Formula  Symmetry  Theory  Result  measured
dicalcium ferrite  C2, no. 5  r²SCAN+U  density 3.72 g/cm³  Ca2Fe2O5 (Pnma): density = 4.01 g/cm³
ordered Cs0.5Na0.5FeO2  P2_1, no. 4  r2SCAN  density 4.20 g/cm³; cohesive energy 4.55 eV/atom  -
Zn(OH)2  Pna21  r²SCAN+rVV10  magnetic moment 0.00 μB per atom  -
KB2PO6  P2_1, no. 4  r2SCAN  volume 10.5 Å³ per atom  -